Simulation summary

Crystal, Space group, Theory, Formation energy referenced to the Fm-3m phases of SrPo and SrS [meV per atom]
Sr2PoS, P4/mmm, RPA@r²SCAN, 147.2